Relaxed structures from a DFT study of interstitial Ge at the perfect screw dislocation in Si (Fd-3m)

They can include metastable forms and reference structures, such as a clean host or a free molecule. Learned potentials proposed many of the starting structures, and made any amorphous part.

The defect in the dipole's cell (GeSi576, charge -2), relaxed in r2SCAN:
577
Lattice="20.3435 -18.8596 1.9249 19.8426 18.8596 -1.9245 0 0 15.3992" pbc="T T T"
Si 28.89 9.811 -0.949
Si 13.283 8.969 -0.698
Si 26.656 9.07 -0.725
Si 13.28 6.612 -0.631
Si 15.504 9.773 -0.556
Si 24.412 13.011 -0.571
Si 17.764 5.874 -0.463
Si 24.437 5.926 -0.529
Si 19.982 6.682 -0.451
Si 19.974 9.038 -0.493
Si 22.195 9.844 -0.533
Si 15.502 12.131 -0.523
Si 22.19 12.203 -0.481
Si 17.721 12.934 -0.443
Si 17.792 3.519 -0.323
Si 17.699 15.29 -0.307
Si 19.91 16.105 -0.285
Si 13.57 -0.457 0.048
Si 15.735 0.358 -0.03
Si 39.043 0.38 0.022
Si 19.844 18.457 -0.035
Si 32.116 0.254 0.054
Si 5.597 0.442 0.086
Si 24.647 -3.5 0.376
Si 13.506 -2.816 0.36
Si 5.486 2.787 0.361
Si 34.48 3.432 0.4
Si 26.865 -2.69 0.511
Si 11.32 -3.705 0.645
Si 32.248 2.602 0.561
Si 7.718 3.511 0.608
Si 11.307 -6.024 0.722
Si 7.713 5.886 0.701
Si 29.147 -6.665 0.831
Si 30.014 6.653 0.854
Si 30.019 9.015 0.925
Si 9.055 -6.689 1.048
Si 9.927 6.658 1.044
Si 9.928 9.023 0.96
Si 31.378 -5.941 1.139
Ge 31.335 -3.53 1.223
Si 27.771 3.622 1.231
Si 27.77 5.956 1.17
Si 12.163 9.771 1.183
Si 25.544 9.855 1.242
Si 12.205 2.676 1.347
Si 14.411 5.84 1.338
Si 25.544 12.218 1.304
Si 6.764 -2.665 1.382
Si 16.633 6.645 1.436
Si 23.323 6.706 1.407
Si 16.626 9.002 1.385
Si 23.317 9.064 1.375
Si 18.848 9.805 1.431
Si 14.38 12.923 1.386
Si 4.545 -3.486 1.504
Si 33.602 -2.778 1.535
Si 25.574 2.787 1.528
Si 14.427 3.483 1.487
Si 21.103 5.903 1.481
Si 18.839 12.161 1.475
Si 21.057 12.968 1.467
Si 10.287 -0.552 1.605
Si 29.989 -0.28 1.557
Si 18.916 2.733 1.635
Si 21.128 3.546 1.612
Si 21.031 15.322 1.609
Si 23.385 -0.374 1.917
Si 33.469 -0.437 1.87
Si 2.192 0.417 1.913
Si 12.406 0.352 1.881
Si 18.984 0.382 1.903
Si 25.568 0.436 1.851
Si 16.78 -0.436 1.953
Si 6.679 -0.34 2.031
Si 35.701 0.344 1.957
Si 19.151 -16.126 2.191
Si 21.363 -15.308 2.207
Si 21.291 -3.537 2.204
Si 16.834 -2.789 2.183
Si 23.505 -2.721 2.247
Si 21.349 -12.951 2.336
Si 19.093 -6.705 2.337
Si 21.312 -5.894 2.345
Si 14.622 -3.595 2.29
Si 35.645 2.693 2.273
Si 4.36 3.578 2.286
Si 16.866 -12.238 2.38
Si 23.568 -12.143 2.408
Si 16.872 -9.875 2.426
Si 23.575 -9.782 2.438
Si 19.094 -9.064 2.382
Si 14.632 -5.95 2.421
Si 14.642 -13.055 2.475
Si 25.814 -6.603 2.503
Si 28.055 -3.424 2.54
Si 10.155 -2.775 2.513
Si 12.411 -9.1 2.627
Si 25.796 -8.964 2.57
Si 12.417 -6.75 2.632
Si 31.146 3.481 2.584
Si 28.052 -5.808 2.693
Si 8.814 2.867 2.654
Si 31.145 5.843 2.715
Si 8.712 0.561 2.933
Si 28.893 9.821 2.904
Si 7.935 -5.868 3.039
Si 11.06 5.85 3.036
Si 32.507 -6.737 3.088
Si 30.192 -2.465 3.065
Si 28.899 2.911 3.139
Si 26.661 6.709 3.146
Si 13.282 8.989 3.149
Si 26.661 9.067 3.138
Si 7.947 -3.499 3.158
Si 11.062 3.484 3.179
Si 13.287 6.63 3.221
Si 24.439 5.927 3.327
Si 15.505 9.783 3.292
Si 22.192 9.839 3.314
Si 15.498 12.141 3.322
Si 24.407 13.002 3.268
Si 34.716 -3.578 3.45
Si 28.812 0.63 3.358
Si 17.756 5.867 3.383
Si 19.976 6.676 3.395
Si 19.97 9.033 3.354
Si 22.186 12.196 3.366
Si 17.719 12.939 3.407
Si 3.396 -2.717 3.486
Si 15.565 2.694 3.47
Si 17.78 3.51 3.521
Si 24.458 3.571 3.451
Si 17.703 15.295 3.544
Si 36.93 -2.785 3.562
Si 22.246 2.766 3.557
Si 19.912 16.107 3.57
Si 3.244 -0.376 3.824
Si 20.107 -0.404 3.849
Si 36.889 -0.432 3.816
Si 26.728 -0.342 3.8
Si 15.605 0.352 3.826
Si 22.297 0.414 3.817
Si 19.85 18.457 3.841
Si 13.38 -0.463 3.93
Si 5.408 0.438 3.9
Si 32.448 0.356 3.931
Si 39.09 0.383 3.856
Si 22.493 -16.092 4.105
Si 18.018 -15.351 4.147
Si 17.956 -3.574 4.122
Si 20.166 -2.756 4.098
Si 24.65 -3.486 4.237
Si 13.492 -2.808 4.208
Si 5.474 2.797 4.21
Si 18.004 -12.994 4.282
Si 24.692 -12.927 4.335
Si 20.224 -12.183 4.269
Si 20.223 -9.825 4.308
Si 22.446 -9.017 4.347
Si 15.757 -6.733 4.333
Si 22.447 -6.658 4.294
Si 17.975 -5.929 4.255
Si 34.514 3.482 4.261
Si 13.533 -12.25 4.444
Si 15.756 -9.09 4.367
Si 24.67 -5.848 4.387
Si 26.872 -2.672 4.356
Si 32.292 2.679 4.416
Si 26.915 -12.141 4.502
Si 13.538 -9.897 4.506
Si 26.921 -9.783 4.511
Si 11.26 -3.531 4.459
Si 7.659 3.687 4.492
Si 11.266 -5.906 4.557
Si 30.367 -0.467 4.592
Si 7.673 6.007 4.564
Si 29.166 -6.662 4.672
Si 30.011 6.653 4.706
Si 29.151 -9.024 4.754
Si 9.934 9.031 4.807
Si 30.018 9.014 4.775
Si 9.051 -6.674 4.905
Si 9.926 6.672 4.888
Si 31.403 -5.942 4.975
Si 31.387 -3.594 4.961
Si 12.165 9.782 5.039
Si 27.781 3.574 5.146
Si 27.778 5.93 5.056
Si 25.531 9.871 5.086
Si 6.772 -2.696 5.203
Si 12.213 2.646 5.223
Si 14.409 5.827 5.186
Si 16.626 8.999 5.231
Si 23.312 9.066 5.224
Si 25.53 12.225 5.154
Si 14.384 12.92 5.243
Si 4.55 -3.501 5.343
Si 14.433 3.466 5.34
Si 21.096 5.905 5.329
Si 16.63 6.64 5.284
Si 23.314 6.709 5.255
Si 18.848 9.806 5.279
Si 18.842 12.164 5.322
Si 21.062 12.973 5.315
Si 33.59 -2.797 5.377
Si 25.567 2.791 5.39
Si 8.689 0.532 5.454
Si 18.907 2.734 5.48
Si 21.118 3.55 5.458
Si 21.04 15.329 5.458
Si 6.57 -0.371 5.735
Si 33.663 -0.442 5.738
Si 18.971 0.382 5.723
Si 25.623 0.443 5.698
Si 16.781 -0.439 5.752
Si 23.419 -0.371 5.774
Si 2.208 0.416 5.812
Si 35.832 0.361 5.795
Si 12.298 0.321 5.874
Si 19.161 -16.126 6.033
Si 16.827 -2.789 6.022
Si 21.373 -15.314 6.052
Si 14.617 -3.599 6.134
Si 21.291 -3.532 6.058
Si 23.504 -2.716 6.104
Si 35.674 2.702 6.119
Si 4.358 3.574 6.141
Si 21.354 -12.958 6.182
Si 16.88 -12.217 6.232
Si 19.1 -9.054 6.233
Si 19.096 -6.698 6.19
Si 21.316 -5.889 6.196
Si 14.659 -13.021 6.334
Si 23.574 -12.154 6.257
Si 16.878 -9.86 6.278
Si 23.571 -9.797 6.286
Si 25.798 -6.651 6.349
Si 14.633 -5.953 6.261
Si 12.406 -9.093 6.449
Si 25.799 -9.014 6.415
Si 12.409 -6.736 6.435
Si 28.025 -3.504 6.392
Si 8.822 2.755 6.36
Si 31.123 3.465 6.449
Si 28.026 -5.868 6.533
Si 10.164 -2.885 6.505
Si 31.131 5.838 6.568
Si 10.265 -0.579 6.781
Si 28.889 9.819 6.752
Si 32.506 -6.722 6.949
Si 7.918 -5.865 6.896
Si 30.29 -2.929 6.914
Si 11.043 5.845 6.878
Si 7.917 -3.499 7.035
Si 30.436 -0.61 6.951
Si 11.03 3.478 7.001
Si 26.639 6.754 6.976
Si 13.284 8.967 6.99
Si 26.648 9.095 6.978
Si 28.902 2.757 7.054
Si 13.28 6.611 7.063
Si 15.504 9.772 7.14
Si 24.411 13.013 7.126
Si 17.761 5.875 7.233
Si 24.43 5.934 7.175
Si 19.979 6.683 7.246
Si 19.972 9.039 7.205
Si 22.193 9.847 7.164
Si 15.501 12.129 7.172
Si 22.188 12.205 7.218
Si 34.717 -3.584 7.293
Si 3.413 -2.717 7.33
Si 15.579 2.7 7.326
Si 24.441 3.578 7.304
Si 17.72 12.934 7.257
Si 36.929 -2.786 7.414
Si 22.23 2.77 7.405
Si 17.788 3.52 7.373
Si 17.699 15.289 7.396
Si 19.91 16.103 7.417
Si 22.26 0.416 7.646
Si 13.568 -0.456 7.744
Si 3.373 -0.375 7.689
Si 20.063 -0.404 7.689
Si 26.647 -0.381 7.705
Si 36.901 -0.437 7.692
Si 32.474 0.316 7.684
Si 15.731 0.358 7.663
Si 39.081 0.385 7.716
Si 19.845 18.454 7.676
Si 5.597 0.441 7.786
Si 20.153 -2.756 7.945
Si 22.49 -16.091 7.965
Si 18.041 -15.341 7.994
Si 17.943 -3.569 7.97
Si 28.747 0.557 8.019
Si 18.014 -12.987 8.13
Si 20.232 -12.181 8.116
Si 22.441 -6.665 8.143
Si 17.967 -5.925 8.104
Si 24.643 -3.507 8.083
Si 13.505 -2.815 8.058
Si 5.485 2.785 8.061
Si 34.527 3.469 8.104
Si 24.692 -12.93 8.194
Si 20.226 -9.826 8.156
Si 15.751 -9.088 8.218
Si 22.446 -9.021 8.195
Si 15.747 -6.73 8.184
Si 24.664 -5.865 8.232
Si 26.865 -2.705 8.218
Si 32.308 2.65 8.24
Si 13.521 -12.238 8.297
Si 11.32 -3.703 8.344
Si 7.717 3.506 8.307
Si 26.907 -12.131 8.401
Si 13.522 -9.873 8.354
Si 26.913 -9.782 8.39
Si 11.308 -6.022 8.421
Si 7.711 5.88 8.4
Si 29.154 -6.68 8.527
Si 29.149 -9.04 8.608
Si 30.013 6.667 8.555
Si 30.02 9.026 8.627
Si 9.055 -6.684 8.748
Si 9.927 6.648 8.744
Si 9.928 9.01 8.663
Si 31.392 -5.967 8.858
Si 31.396 -3.622 8.911
Si 27.753 3.686 8.933
Si 27.757 6.008 8.871
Si 12.17 9.738 8.884
Si 25.536 9.872 8.944
Si 12.204 2.676 9.046
Si 14.411 5.838 9.035
Si 25.54 12.229 9.006
Si 6.764 -2.665 9.082
Si 16.631 6.644 9.134
Si 23.314 6.716 9.106
Si 16.625 9 9.084
Si 23.313 9.072 9.075
Si 18.846 9.805 9.13
Si 14.386 12.901 9.093
Si 4.545 -3.485 9.203
Si 33.602 -2.817 9.231
Si 25.565 2.793 9.227
Si 14.426 3.481 9.185
Si 21.096 5.908 9.181
Si 18.837 12.161 9.175
Si 21.056 12.968 9.167
Si 10.286 -0.551 9.303
Si 18.906 2.735 9.334
Si 21.115 3.552 9.312
Si 21.029 15.322 9.311
Si 25.5 0.431 9.548
Si 33.579 -0.468 9.579
Si 23.33 -0.38 9.614
Si 2.193 0.414 9.618
Si 12.406 0.352 9.581
Si 18.965 0.384 9.6
Si 35.77 0.351 9.637
Si 16.766 -0.436 9.651
Si 6.677 -0.34 9.732
Si 19.162 -16.123 9.888
Si 21.371 -15.307 9.906
Si 21.279 -3.541 9.902
Si 16.83 -2.789 9.883
Si 23.489 -2.724 9.944
Si 21.35 -12.952 10.035
Si 19.091 -6.703 10.036
Si 21.309 -5.895 10.044
Si 14.619 -3.594 9.989
Si 35.664 2.697 9.976
Si 4.359 3.573 9.987
Si 16.883 -12.223 10.079
Si 23.567 -12.149 10.107
Si 16.877 -9.865 10.126
Si 23.568 -9.792 10.137
Si 19.098 -9.06 10.081
Si 14.632 -5.949 10.121
Si 14.659 -13.028 10.174
Si 25.793 -6.631 10.203
Si 10.156 -2.774 10.213
Si 12.413 -9.095 10.327
Si 25.787 -8.986 10.271
Si 12.417 -6.746 10.332
Si 28.037 -3.501 10.253
Si 31.16 3.483 10.276
Si 28.029 -5.868 10.387
Si 8.812 2.865 10.355
Si 31.151 5.847 10.408
Si 28.764 0.586 10.47
Si 8.711 0.559 10.634
Si 28.892 9.827 10.606
Si 7.935 -5.864 10.74
Si 11.059 5.846 10.739
Si 32.521 -6.779 10.798
Si 30.28 -2.842 10.8
Si 28.905 2.885 10.781
Si 26.649 6.739 10.844
Si 26.655 9.089 10.839
Si 7.948 -3.496 10.859
Si 11.061 3.48 10.88
Si 13.289 6.617 10.923
Si 13.287 8.973 10.854
Si 24.432 5.937 11.023
Si 15.507 9.774 10.995
Si 22.189 9.841 11.016
Si 15.501 12.131 11.031
Si 24.406 13.004 10.972
Si 24.446 3.582 11.145
Si 17.754 5.868 11.084
Si 19.974 6.678 11.097
Si 19.968 9.034 11.055
Si 22.185 12.198 11.067
Si 17.719 12.937 11.11
Si 34.706 -3.605 11.16
Si 3.395 -2.719 11.188
Si 15.562 2.696 11.171
Si 17.778 3.511 11.224
Si 17.692 15.293 11.249
Si 36.917 -2.791 11.264
Si 22.236 2.77 11.253
Si 19.904 16.105 11.271
Si 26.762 -0.33 11.432
Si 30.431 -0.608 11.543
Si 3.241 -0.378 11.53
Si 20.081 -0.405 11.546
Si 36.869 -0.438 11.541
Si 15.603 0.354 11.53
Si 22.262 0.417 11.513
Si 13.379 -0.462 11.631
Si 32.548 0.338 11.576
Si 5.406 0.436 11.603
Si 39.076 0.376 11.566
Si 19.834 18.455 11.551
Si 22.492 -16.096 11.807
Si 18.035 -15.349 11.847
Si 17.951 -3.574 11.822
Si 20.16 -2.757 11.797
Si 24.643 -3.483 11.925
Si 13.492 -2.807 11.909
Si 5.472 2.795 11.913
Si 18.01 -12.992 11.983
Si 24.687 -12.933 12.036
Si 20.229 -12.182 11.97
Si 20.224 -9.825 12.008
Si 22.446 -9.018 12.048
Si 15.757 -6.732 12.033
Si 22.443 -6.658 11.994
Si 17.975 -5.929 11.955
Si 26.865 -2.663 12.041
Si 34.521 3.472 11.963
Si 13.539 -12.246 12.145
Si 15.758 -9.088 12.068
Si 24.666 -5.848 12.085
Si 32.303 2.663 12.104
Si 26.91 -12.152 12.204
Si 13.539 -9.893 12.206
Si 26.912 -9.798 12.213
Si 11.261 -3.528 12.16
Si 7.657 3.684 12.194
Si 11.267 -5.903 12.257
Si 7.67 6.003 12.267
Si 29.145 -6.688 12.381
Si 30.018 6.649 12.399
Si 29.141 -9.046 12.456
Si 9.93 9.027 12.514
Si 30.02 9.012 12.47
Si 9.051 -6.669 12.605
Si 9.923 6.669 12.59
Si 31.401 -6.029 12.691
Si 31.402 -3.71 12.736
Si 27.784 5.923 12.718
Si 12.167 9.761 12.745
Si 27.787 3.568 12.789
Si 25.531 9.871 12.793
Si 6.773 -2.695 12.904
Si 12.213 2.645 12.926
Si 14.41 5.826 12.891
Si 16.627 8.997 12.936
Si 23.311 9.067 12.925
Si 25.531 12.225 12.859
Si 14.382 12.913 12.948
Si 4.55 -3.5 13.045
Si 14.434 3.465 13.045
Si 21.097 5.906 13.03
Si 16.631 6.638 12.987
Si 23.314 6.71 12.957
Si 18.848 9.805 12.981
Si 18.843 12.163 13.024
Si 21.063 12.972 13.016
Si 33.579 -2.812 13.082
Si 25.569 2.795 13.067
Si 8.691 0.531 13.155
Si 18.908 2.735 13.181
Si 21.119 3.551 13.161
Si 21.039 15.328 13.157
Si 25.621 0.448 13.343
Si 6.572 -0.371 13.437
Si 23.415 -0.368 13.437
Si 18.972 0.382 13.431
Si 33.552 -0.472 13.522
Si 16.782 -0.438 13.457
Si 35.752 0.329 13.51
Si 2.196 0.413 13.517
Si 12.3 0.32 13.577
Si 19.159 -16.132 13.74
Si 16.829 -2.789 13.725
Si 21.371 -15.32 13.755
Si 14.618 -3.598 13.835
Si 21.291 -3.531 13.753
Si 23.503 -2.711 13.795
Si 35.656 2.675 13.828
Si 4.355 3.573 13.843
Si 21.351 -12.963 13.885
Si 16.882 -12.221 13.932
Si 19.1 -9.055 13.934
Si 19.096 -6.698 13.89
Si 21.315 -5.888 13.896
Si 30.288 -0.59 13.902
Si 14.661 -13.028 14.032
Si 23.57 -12.157 13.958
Si 16.879 -9.862 13.979
Si 23.567 -9.801 13.987
Si 25.789 -6.654 14.048
Si 14.633 -5.953 13.962
Si 12.408 -9.093 14.15
Si 25.792 -9.016 14.115
Si 12.41 -6.736 14.135
Si 27.997 -3.499 14.071
Si 8.822 2.755 14.061
Si 31.135 3.459 14.143
Si 28.012 -5.865 14.234
Si 10.165 -2.885 14.206
Si 31.138 5.831 14.261
Si 30.223 -2.834 14.527
Si 10.266 -0.579 14.483
Si 7.918 -5.864 14.598
Si 11.043 5.847 14.581
Si 32.513 -6.752 14.669
Si 7.917 -3.499 14.736
Si 28.901 2.79 14.687
Si 11.03 3.479 14.702
Si 26.654 6.72 14.67
Si 34.701 -3.592 15.006
Si 3.413 -2.717 15.03
Si 15.583 2.7 15.029
Si 24.455 3.571 14.998
Si 36.913 -2.788 15.118
Si 28.732 0.495 15.145
Si 22.242 2.766 15.1
Si 26.628 -0.382 15.348
Si 22.295 0.414 15.343
Si 3.373 -0.375 15.389
Si 20.088 -0.403 15.39
Si 36.849 -0.438 15.407
Si 20.162 -2.755 15.646
Si 22.487 -16.093 15.668
Si 18.023 -15.357 15.695
Si 17.949 -3.568 15.671
Si 18.005 -13 15.832
Si 20.224 -12.187 15.817
Si 22.444 -6.664 15.844
Si 17.969 -5.925 15.805
Si 24.69 -12.931 15.895
Si 20.224 -9.83 15.857
Si 15.751 -9.089 15.918
Si 22.445 -9.021 15.896
Si 15.749 -6.731 15.884
Si 24.666 -5.858 15.932
Si 13.523 -12.242 15.995
Si 26.904 -12.128 16.102
Si 13.524 -9.876 16.053
Si 26.91 -9.778 16.09
Si 29.143 -9.027 16.308
